DFT results

When Nb$_{4}$InC$_{2}$Se [P-6m2, no. 187] is calculated with r²SCAN, the formation energy is -0.67 eV per atom.
We ran HSE06 on MgNa2SnS4 [I-4] and found that its formation energy is -1.10 eV per atom.
We ran PET-MAD-S 1.6 (machine-learned potential) on AlMo4 [I4/m] and found that its formation energy is -0.15 eV per atom.
We ran PET-MAD-S 1.6 (machine-learned potential) on Ti$_{3}$Ru$_{4}$Al [R-3m, no. 166] and found that its formation energy is -0.89 eV per atom.
When MoMn$_{2}$Si [Fm-3m, no. 225] is calculated with LDA, the formation energy is -0.36 eV per atom.
When AgAl$_{3}$P$_{2}$Se$_{2}$ [P-4m2, no. 115] is calculated with vdW-DF3-opt1, the formation energy is -0.61 eV per atom.
We ran r2SCAN+SOC on ScAlSi [P-62m] (remark: doubtful: it includes the strain energy of another functional's geometry) and found that its formation energy is -0.57 eV per atom.
We ran r2SCAN+rVV10 on Au3BiSe4 [I-42m] and found that its formation energy is 0.06 eV per atom.
We ran PET-OMat-S (machine-learned potential) on Ta$_{2}$Ti$_{2}$VN$_{5}$ [P-6m2, no. 187] and found that its formation energy is -1.32 eV per atom.
We ran SCAN+rVV10 on WMoO$_{4}$ [Imm2, no. 44] (remark: doubtful: it includes the strain energy of another functional's geometry) and found that its formation energy is -1.63 eV per atom.
When TiNbP$_{2}$ [P-3m1, no. 164] is calculated with r²SCAN, the formation energy is -1.12 eV per atom.
When Sr$_{2}$MoWO$_{8}$ [I-4, no. 82] is calculated with WC (remark: doubtful: it includes the strain energy of another functional's geometry), the formation energy is -2.71 eV per atom.
When NiAgAl$_{2}$ [Fm-3m, no. 225] is calculated with PET-OMat-S (machine-learned potential), the formation energy is -0.26 eV per atom.
We ran HSE06 on InAl4Sb3As2 [R3m] and found that its formation energy is -0.35 eV per atom.
When Cd$_{3}$ZnSeTe$_{3}$ [R3m, no. 160] is calculated with PBEsol, the formation energy is -0.42 eV per atom.
We ran optB88-vdW on LaMgPtGe$_{2}$ [I-4m2, no. 119] and found that its formation energy is -0.84 eV per atom.
In the lab, BaMoO4 (I41/a) shows a formation enthalpy of -370 kcal/mol (298 K). We ran r²SCAN on BaMoO4 [Cmcm] and found that its formation energy is -2.76 eV per atom.
We ran LDA on La$_{2}$Zn$_{3}$InAl$_{4}$ [Amm2, no. 38] and found that its formation energy is -0.46 eV per atom.
We ran PET-MAD-S 1.6 (machine-learned potential) on In$_{7}$As$_{2}$P$_{5}$ [R3m, no. 160] and found that its formation energy is -0.37 eV per atom.
When In$_{2}$PAs [P3m1, no. 156] is calculated with MACE-MPA-0 (machine-learned potential), the formation energy is -0.24 eV per atom.
We ran r²SCAN on Sn$_{2}$Cd$_{2}$SSe$_{3}$ [R3m, no. 160] and found that its formation energy is -0.54 eV per atom.
We ran SOGGA on CsLuGaF7 [Amm2] and found that its formation energy is -3.15 eV per atom.
We ran r2SCAN+SOC on Hf$_{4}$AuC$_{2}$P [P-6m2, no. 187] and found that its formation energy is -1.04 eV per atom.
When Ti4CoIrAl4 [P-1] is calculated with r²SCAN, the formation energy is -0.50 eV per atom.
We ran optB88-vdW on Ag$_{2}$ZnGeSeTe$_{3}$ [Cm, no. 8] and found that its formation energy is -0.20 eV per atom.
We ran SCAN on CaLaAuZn [F-43m] and found that its formation energy is -0.69 eV per atom.
When Sc$_{3}$AuIn$_{2}$Al$_{3}$ [P-62m, no. 189] is calculated with TM, the formation energy is -0.49 eV per atom.
We ran r²SCAN on Ti2TaGe3 [Pmmm] and found that its formation energy is -0.26 eV per atom.
When Y$_{2}$Ni$_{2}$Te [P-6m2, no. 187] is calculated with LDA, the formation energy is -0.82 eV per atom.
When PbCd$_{4}$Te$_{5}$ [Imm2, no. 44] is calculated with PET-MAD-S 1.6+D3(BJ) (machine-learned potential), the formation energy is -0.47 eV per atom.
When YAgSe$_{2}$ [P-3m1, no. 164] is calculated with r2SCAN+D3(BJ)-ATM, the formation energy is -1.43 eV per atom.
When Pd$_{3}$PtS$_{8}$ [P-3m1, no. 164] is calculated with r2SCAN+D3(BJ), the formation energy is -0.37 eV per atom.